Calculated properties

According to RPBE on r2SCAN geometries, an Y substitutional on Ti (Y_Ti) in TiN (space group Fm-3m) (remark: not checked against measurements) has a heat of solution of yttrium (references: bulk Y and bulk Ti) of 1.42 eV.
At the RPBE//r2SCAN+rVV10 level, the etch step ClF3(g) → ClF (near the surface, with no covalent bond to it) + 2 F (each on 2 Zr), with the surface's O-Zr and O-O formed (ClF3 breaking its Cl-F bond) on adsorbate-free m-ZrO2(001) (cell area 1.07 nm²) (remark: not checked against measurements; other bonds change too; the surface is metastable, as it has a lower form) shows an energy of the product relative to the separated reactants of -2.81 eV.
According to RPBE, a Ni monomer at a close-packed step on Cu(100) (remark: the same calculation in r2SCAN+rVV10 missed its lab check on metal adatoms) has an adsorption energy at the base of the step, with respect to an isolated atom (negative means binding) of -3.349 eV.
According to HSE06 on r2SCAN geometries, an O atom (bonded to 3 In and 1 Zn; 2.92 Å from the defect) at an O vacancy holding one H (charge +1; as H on metal; the missing O was bonded to 3 In and 1 Zn; nearest metals Zn at 2.0 Å, In at 2.1 Å, In at 2.2 Å, In at 2.8 Å and In at 3.5 Å) in amorphous In-Zn oxide (In:Zn = 2:1) (remark: such values missed their lab check; a learned potential made the glass) has a ¹⁷O quadrupolar coupling constant C_Q of -1.91 MHz.